Within CCSD(T)//ωB97X-D3(BJ), the gas-phase dissociative ionization e⁻ + Se(NH2)(OtBu) → Se(NH2)⁺ + OtBu + 2 e⁻ (remark: not checked against measurements) is found to have an E_th (thermochemical, 0 K) of 10.88 eV.
Within r2SCAN-D4//ωB97X-D3(BJ), the gas-phase dissociative ionization e⁻ + Cu(acac)(PMe3) → Cu(PMe3) + acac⁺ (rearranged) + 2 e⁻ (acac: acetylacetonato) (remark: not checked against measurements) is found to have an E_th (thermochemical, 0 K) of 12.83 eV.
the gas-phase dissociative ionization e⁻ + CoCp(CO)(py) → Co(CO)(py) + Cp⁺ + 2 e⁻ (py: pyridine) was studied in B2GP-PLYP-D3(BJ)//ωB97X-D3(BJ) (remark: not checked against measurements; a ground state's spin is unsure; spin-contaminated; an electronic state is unsure), where its E_th (thermochemical, 0 K) equals 10.95 eV.
the gas-phase dissociative ionization e⁻ + SnMe3(NHMe) → SnMe2(NHMe) + CH3⁺ + 2 e⁻ was studied in CCSD(T)//ωB97X-D3(BJ) (remark: not checked against measurements), where its E_th (thermochemical, 0 K) equals 12.68 eV.
Within r2SCAN-D4//ωB97X-D3(BJ), the gas-phase dissociative electron attachment e⁻ + Fe(iPr-amd)2 → Fe(iPr-amd) + iPr-amd⁻ (iPr-amd: N,N'-diisopropylacetamidinato) (remark: not checked against measurements; a ground state's spin is unsure) is found to have an E_th (thermochemical, 0 K) of 2.36 eV.
Within CCSD(T)//ωB97X-D3(BJ), the gas-phase dissociative ionization e⁻ + MoMeCl5 → MoCl5 + CH3⁺ + 2 e⁻ (remark: not checked against measurements; some of this molecule's thresholds have a large triples correction) is found to have an E_th (thermochemical, 0 K) of 10.37 eV.
the gas-phase dissociative ionization e⁻ + CoCp(CO)(CNMe) → CoCp(CNMe)⁺ + CO + 2 e⁻ (CNMe: methyl isocyanide) was studied in B2GP-PLYP-D3(BJ)//ωB97X-D3(BJ) (remark: not checked against measurements; the double hybrid and the other functionals disagree), where its E_th (thermochemical, 0 K) equals 8.95 eV.
Within r2SCAN-D4//ωB97X-D3(BJ), the gas-phase ion-pair formation e⁻ + Ge(hmds)2 → Ge(hmds)⁺ + hmds⁻ + e⁻ (hmds: bis(trimethylsilyl)amido) (remark: not checked against measurements) is found to have an E_th (thermochemical, 0 K) of 6.59 eV.
Within CCSD(T)//ωB97X-D3(BJ), dissociative electron ionisation of isolated SnF₄(OH₂) (products: SnF₄, H₂O⁺, 2 e⁻) (remark: not checked against measurements) is found to have an E_th (thermochemical, 0 K) of 13.23 eV.
Within ωB97M-V//ωB97X-D3(BJ), the polar dissociation of gaseous PCl₂(NiPr₂) under electron impact (negative ion: PCl₂⁻, positive ion: rearranged NiPr₂⁺) (remark: not checked against measurements) is found to have an E_th (thermochemical, 0 K) of 6.11 eV.
Within ωB97M-V//ωB97X-D3(BJ), the gas-phase ion-pair formation e⁻ + Y(NHMe)3 → Y(NHMe)2⁺ + NHMe⁻ + e⁻ (remark: not checked against measurements) is found to have an E_th (thermochemical, 0 K) of 8.66 eV.
Within ωB97M-V//ωB97X-D3(BJ), the gas-phase ion-pair formation e⁻ + AsMe2(tBu) → AsMe(tBu)⁺ + CH3⁻ + e⁻ (remark: not checked against measurements) is found to have an E_th (thermochemical, 0 K) of 9.98 eV.